Simulation summary

Ti₃VSi₈ (space group Amm2, orthorhombic), -0.8% biaxial strain in the (001) plane
functional: RPBE
mean density of states in a window of roughly ±0.4 eV centred on E_F: 0.376 states/eV per atom

Ti₃Mo₅CN₇ (space group Cm, monoclinic), +2.4% biaxial strain in the (010) plane
functional: PBE
mean density of states in a window of roughly ±0.4 eV centred on E_F: 0.396 states/eV per atom
energy difference ΔE with respect to the unstrained lattice: 22.91 meV atom⁻¹
mean in-plane stress σ_∥ (positive = tensile): 15.16 GPa

Fe3Se4 (space group C2/m), spins ferromagnetic
functional: r²SCAN
mean density of states in a window of roughly ±0.4 eV centred on E_F: 0.557 states/eV per atom
near-E_F spin polarization: -16.22 %
max. atomic spin moment m_s: 1.669 μ_B
experimental value: Fe3Se4 (monoclinic, pseudo NiAs type, C2/m): ordered moment = 2.27 μB (powder, for Fe, 4.2 K, Fe(2) site, 4(i), neutron diffraction)

HfZr₅N₆ (space group P6̄m2, hexagonal)
functional: PBEsol
mean density of states in a window of roughly ±0.4 eV centred on E_F: 0.267 states/eV per atom

Mn2Ir2SnSi (space group Pmn21), +2% biaxial strain in the (001) plane, other dimensions held
functional: PBE
mean density of states in a window of roughly ±0.4 eV centred on E_F: 0.490 states/eV per atom
near-E_F spin polarization: -12.49 %
max. atomic spin moment m_s: 3.675 μ_B
energy difference ΔE with respect to the unstrained lattice: 8.503 meV atom⁻¹
mean in-plane stress σ_∥ (positive = tensile): 4.233 GPa

Ir₂B₃C (space group Pmn2₁, orthorhombic)
functional: PBE
mean density of states in a window of roughly ±0.4 eV centred on E_F: 0.351 states/eV per atom

Co4B3 (space group C2/c), +3% biaxial strain in the (100) plane
functional: PW91
mean density of states in a window of roughly ±0.4 eV centred on E_F: 0.962 states/eV per atom
near-E_F spin polarization: -18.97 %
max. atomic spin moment m_s: 0.287 μ_B

TaNb₂CN₂ (space group C2/m, monoclinic), at 8 GPa
functional: r²SCAN
mean density of states in a window of roughly ±0.4 eV centred on E_F: 0.401 states/eV per atom

Ti₄Ta₃VC₈ (space group C2/m, monoclinic)
functional: PBE
remark: doubtful: the average over energy may be far from the value at the Fermi level itself, and can even change the other way
mean density of states in a window of roughly ±0.4 eV centred on E_F: 0.349 states/eV per atom

HfNiGe2 (space group Pmmn)
functional: LAK
mean density of states in a window of roughly ±0.4 eV centred on E_F: 0.361 states/eV per atom

TaWMo₂Se₈ (space group Pmm2, orthorhombic), +2.4% biaxial strain in the (010) plane, other dimensions held
functional: PBE+D3(BJ)
remark: doubtful
mean density of states in a window of roughly ±0.4 eV centred on E_F: 0.262 states/eV per atom

LiZnC₁₂ (space group P6/mmm, hexagonal), +1.6% biaxial strain in the (11-20) plane, other dimensions held
functional: PBEsol
mean density of states in a window of roughly ±0.4 eV centred on E_F: 0.135 states/eV per atom